Calculated properties

Calculations on C1 N1 Nb1 Ti1 (space group R3m) with SCAN yield an enthalpy of formation of -1.3 eV/atom.

Calculations on Ge3 N8 Sn3 (space group R3) with DFT-PBE yield an enthalpy of formation of 0.3 eV/atom.

Calculations on Pb3ZrHf2O9 (space group P4/mmm) with DFT-PBEsol yield an enthalpy of formation of -2.5 eV/atom.

With DFT (LDA), we obtain for As1 Br1 Cd2 (space group P-6m2) an enthalpy of formation of -0.3 eV/atom.

With DFT-r2SCAN, we obtain for a 2D sheet of Bi2 Ge1 Se1 Te3 (remark: doubtful: it includes the strain energy of another functional's geometry) an enthalpy of formation of -0.2 eV/atom.

Calculations on MoCrO6 (space group Pm) with PBE+D3(BJ) yield an enthalpy of formation of -1.8 eV/atom.

With PBE+U, we obtain for Ba3 Fe2 Mo1 O9 (space group P6_3/mmc) an enthalpy of formation of -2.5 eV/atom.

With rVV10+SOC, we obtain for Ga1 Th1 (space group Pnma) an enthalpy of formation of -0.5 eV/atom.